Computed values

According to HSE06, a neutral O vacancy in CaMoO4 (I41/amd) (48-atom cell, from the pure elements) (remark: doubtful: it includes the strain energy of another functional's geometry) has an E_form of 4.87 eV. According to r²SCAN, a neutral O vacancy (V(O)) (site 2 of 2) in Mo2CaSrO8 (I-4m2, No. 119) (36-atom simulation cell, with respect to the elemental phases) has an E_form of 5.16 eV.